DFT results

* UIr (I213): r2SCAN meta-GGA net magnetic moment 0.00 μB/atom; vs observed: UIr (monoclinic, FM1, P21): saturation moment per atom = 0.25 μB (ordered moment per U atom)
* La₄P₃ (I4̄3d, #220): GGA-PBEsol density 6.16 g/cm³, states at Fermi level 0.98 per eV per atom
* Ca₃V₂O₈ (R3̄m, #166): HSE06 hybrid DFT computed least direct gap 5.28 eV; vs observed: Ca3V2O8 (R3c): optical gap = 3.5 eV (fundamental absorption boundary, optical absorption)
* Hf₂N₂S (P3̄m1, #164): GGA-PBE net magnetic moment 0.00 μB/atom
* SrAl₄Te₇ (Pmn2₁, #31): r²SCAN+rVV10 formation energy -0.74 eV/atom
* NaGa₂H₇ (C2, #5): HSE06 hybrid DFT computed least direct gap 5.75 eV
* Cs₂CuSb (Cmcm, #63): HSE06 with spin-orbit coupling excess of the least direct gap over the band gap with spin-orbit coupling in HSE06 0.13 eV
* KZnAs (P-6m2): r²SCAN+rVV10 density 3.84 g/cm³, energy above competing phases 10 meV/atom, cohesive energy 2.47 eV/atom
* HfAuIn (P6₃/mmc, #194): r2SCAN meta-GGA formation energy -0.37 eV/atom
* Be₃As₂ (P4₂/nmc, #137): diffusion Monte Carlo on cohesion (with LDA's fixed nodes) cohesive energy by diffusion Monte Carlo 3.30 eV per atom
* Mn₅Fe₂S₈ (Amm2, #38): r²SCAN+rVV10 net magnetic moment 0.33 μB/atom
* Cs₂SrCl₄ (I4/mmm, #139): r²SCAN+rVV10 formation energy -2.57 eV/atom